{"compound": "Sn2TaS2", "space_group": "R3m", "method": "vdW-DF-cx", "ρ [g/cm^3]": 7.38, "E_compound − E_competing phases [meV/atom]": 41, "DOS at EF [per eV per atom]": 0.51}
{"compound": "As4BrLiO6", "space_group": "C2/m", "method": "r²SCAN+rVV10", "lowest optical phonon frequency at Γ [cm^-1]": -161, "highest zone-centre vibrational frequency including the LO shift [cm^-1]": 802}